DFT results

Within r2SCAN, EuCoOS (P63mc) (at 300 K) is found to have a κL,a of 10 W m⁻¹ K⁻¹, a κL along b of 10 W m⁻¹ K⁻¹ and a lattice part of the thermal conductivity along c of 5.7 W m⁻¹ K⁻¹.
ordered Sn0.75Ge0.25Te (R3m) was studied in r2SCAN+SOC (remark: The undoped crystal's own electrons and holes change the coefficient by 10 μV/K or more up to 10¹⁸ per cm³ at 300 K, up to 10¹⁹ at 600 K and up to 10¹⁹ at 900 K, and the second set's often at heavier doping and lower temperature too. Those values hang on the gap, and on giving electrons and holes the same relaxation time. r2SCAN usually makes a gap too narrow. HSE06 gives these bands a gap of 0.17 eV), where its intrinsic carrier density at 300 K equals 2.6e+17 per cm³, its intrinsic carrier density at 600 K equals 2.9e+18 per cm³ and its intrinsic carrier density at 900 K equals 1.3e+19 per cm³.
Within r2SCAN+SOC, p-type conduction in Cs3B6H12S4Br (P63mc) (remark: The holes are so heavy that they may hop rather than move in bands, which the calculation assumes) is found to have a maximum S²σ/τ at 300 K of 2.7 ×10¹⁰ W/(m K² s), a maximum S²σ/τ at 600 K of 2.5 ×10¹⁰ W/(m K² s) and a maximum S²σ/τ at 900 K of 2.8 ×10¹⁰ W/(m K² s).
CuCdAlS3 (Cm) was studied in r2SCAN, where its max. thickness-shear k² equals 2.6 %, its maximum e31,f of a clamped film equals 0.32 C m⁻² and its maximum energy harvesting figure of merit equals 1.4 GPa.